Simulation summary

[RPBE//rev-vdW-DF2] step acac + O → CH₃C(O)CHC(CH₂)O + OH with all species adsorbed on rhodium (211), acac: acetylacetonate (remark: a lower path, on which other bonds change too, may exist; the barrier may be too low, as DFT didn't follow the whole path): barrier height from the separately adsorbed reactants = 1.20 eV
[r2SCAN+rVV10//rev-vdW-DF2] the reaction CCHCH2CCCH2CH2CHO* + O* → CCHCH2CCCH2CH2CO* + OH* on Ru(0001) (remark: the same calculation in rev-vdW-DF2 missed its lab check; a lower path, on which other bonds change too, may exist): barrier height from the separately adsorbed reactants = 1.78 eV
[r2SCAN+rVV10//rev-vdW-DF2] reaction Pt(CH3)3(Cp)* + H* → Pt(CH3)2(Cp)* + CH4* on Si-terminated PtSi(011) (axes b < a < c) (remark: the same calculation in rev-vdW-DF2 missed its lab check): barrier height from the separately adsorbed reactants = 1.12 eV
[r2SCAN+rVV10//rev-vdW-DF2] bimolecular surface reaction of CH₃CH₂OH and N(CH₃)₂ adsorbates to HN(CH₃)₂ and CH₃CH₂O adsorbates on the (110) face of tungsten (remark: the same calculation in rev-vdW-DF2 missed its lab check): barrier height from the separately adsorbed reactants = 0.51 eV
[RPBE//rev-vdW-DF2] reaction MoH2Cp2* + O* → MoH2(cyclo[CCHCHCHCH])(Cp)* + OH* on Mo(110) precovered with 11.4 O per nm², lateral cell area: 1.75 nm² (remark: the layer rearranges into a lower form than its reference; the layer has a lower arrangement that the search missed; the layer rearranges into a higher form than its reference, and a lower one may exist): barrier height from the separately adsorbed reactants = 1.35 eV
[RPBE//rev-vdW-DF2] reaction MoO(OH)Cl₂* + H* → MoOCl₂* + H₂O* on Si-terminated Mo₃Si(110) (remark: a lower path, on which other bonds change too, may exist; only an estimate, as no saddle converged): barrier height from the separately adsorbed reactants = 1.44 eV
[r2SCAN+rVV10//rev-vdW-DF2] AlH₃Br* + TaBr₄* → TaHBr₄* + AlH₂Br* on Al₃Ta(110) (Al termination) (remark: the same calculation in rev-vdW-DF2 missed its lab check): barrier height from the separately adsorbed reactants = 1.06 eV
[RPBE//rev-vdW-DF2] reaction RuCl₂(CO)₃* + H* → RuCl(CO)₃* + HCl* on Al-terminated RuAl(100) (remark: only an estimate, as no saddle converged): barrier height from the separately adsorbed reactants = 2.01 eV
[rev-vdW-DF2] the reaction IrCl(CO)3* + SiH3* → Ir(CO)3* + SiH3Cl* on Si-terminated IrSi(011) (axes b < a < c) (remark: this method missed its lab check; only an estimate, as no saddle converged; further bonds break past the saddle): barrier height from the separately adsorbed reactants = 0.94 eV
[r2SCAN+rVV10//rev-vdW-DF2] reaction SiCl* + H* → HCl* + Si* on Ru/Si-terminated CsCl-type RuSi(110) (remark: the same calculation in rev-vdW-DF2 missed its lab check): barrier height from the separately adsorbed reactants = 1.81 eV
[rev-vdW-DF2] reaction H2* + Cl* → HCl* + H* on Si-terminated TiSi(210) (axes b < c < a) (remark: this method missed its lab check): barrier height from the separately adsorbed reactants = 1.37 eV
[RPBE//rev-vdW-DF2] reaction Ni(EtCp)* + H* → Ni* + EtCpH* on Ni(111), EtCpH: 1-ethylcyclopentadiene (remark: only an estimate, as no saddle converged): barrier height from the separately adsorbed reactants = 2.13 eV
[RPBE//rev-vdW-DF2] the reaction Ir(acac)2* + H* → Ir(acac)* + Hacac* on Al/Ir-terminated IrAl(110), Hacac: acetylacetone (enol), acac: acetylacetonate (remark: the barrier may be far too high, as the path may not begin at the reactant's lowest pose; DFT didn't follow the whole path): barrier height from the separately adsorbed reactants = 2.20 eV
[r2SCAN+rVV10//rev-vdW-DF2] surface reaction Ir(CH₂CHCHCH₂)* + O* ⟶ Ir(CH₂CHCCH₂)* + OH* on the Ir(211) slab (remark: the same calculation in rev-vdW-DF2 missed its lab check): barrier height from the separately adsorbed reactants = 2.00 eV
[optB88-vdW//rev-vdW-DF2] Langmuir–Hinshelwood reaction between MoO₂(NH)Cl₂* and H* giving MoO₂(NH)Cl* and HCl* on Mo/N-terminated beta-Mo₂N(001) (remark: the same calculation in rev-vdW-DF2 missed its lab check; only an estimate, as no saddle converged): barrier height from the separately adsorbed reactants = 2.04 eV
[optB88-vdW//rev-vdW-DF2] the reaction Al(CH3)2ClI* + TiI3* → Ti(CH3)I3* + Al(CH3)ClI* on Al-terminated Al3Ti(110) (remark: the same calculation in rev-vdW-DF2 missed its lab check; only an estimate, as no saddle converged): barrier height from the separately adsorbed reactants = 0.91 eV
[optB88-vdW//rev-vdW-DF2] Ti(NH)F₂ + H → Ti(NH)F + HF reaction with all species adsorbed on N/Ti-terminated TiN(100) (remark: the same calculation in rev-vdW-DF2 missed its lab check; freeing the products takes more than this barrier; a reactant or product has no intact minimum): barrier height from the separately adsorbed reactants = 1.98 eV
[optB88-vdW//rev-vdW-DF2] the reaction NH3* + F* → NH2* + HF* on Si-terminated MnP-type RhSi(011) (axes b < a < c) (remark: the same calculation in rev-vdW-DF2 missed its lab check; the saddle is mainly another motion than the bond's breaking; the top lies below the separated reactants or products): barrier height from the separately adsorbed reactants = 1.39 eV
[RPBE//rev-vdW-DF2] RhCl₂ + H → RhCl + HCl reaction with all species adsorbed on Al/Rh-terminated RhAl(110) (remark: only an estimate, as no saddle converged): barrier height from the separately adsorbed reactants = 1.43 eV
[r2SCAN+rVV10//rev-vdW-DF2] surface reaction CoH* + H* = Co* + H₂* on the (0001) facet of Co (remark: the same calculation in rev-vdW-DF2 missed its lab check; probably too high; only an estimate, as no saddle converged): barrier height from the separately adsorbed reactants = 0.83 eV
[RPBE//rev-vdW-DF2] reaction Ni(iPr-amd)* + H* → Ni* + HiPr-amd* on Ni-terminated δ-Ni2Si(100) (axes b < a < c), HiPr-amd: N,N'-diisopropylacetamidine, iPr-amd: N,N'-diisopropylacetamidinate (remark: the saddle is only one stage's, and another may be higher; DFT didn't follow the whole path): barrier height from the separately adsorbed reactants = 0.68 eV
[rev-vdW-DF2] reaction Ti(CH3CH(CH2)CH3)(N(CH3)2)2Cl* + H* → Ti(N(CH3)2)2Cl* + CH3CH(CH3)CH3* on Al-terminated γ-TiAl(110) (remark: this method missed its lab check): barrier height from the separately adsorbed reactants = 0.93 eV
[rev-vdW-DF2] reaction Co(tmeda)Cl2* + Si* → Co(tmeda)Cl* + SiCl* on Co/Si-terminated CoSi(100) precovered with 14.1 Si per nm², 1.56 nm² cell, tmeda: tetramethylethylenediamine (remark: this method missed its lab check on clean surfaces' barriers; the surface itself rearranges; an adsorbed state may be short-lived): barrier height from the separately adsorbed reactants = 0.63 eV
[optB88-vdW//rev-vdW-DF2] surface reaction CHCHCHO* + O* ⟶ CHCHCO* + OH* on the Cu(111) slab (remark: the same calculation in rev-vdW-DF2 missed its lab check): barrier height from the separately adsorbed reactants = 1.28 eV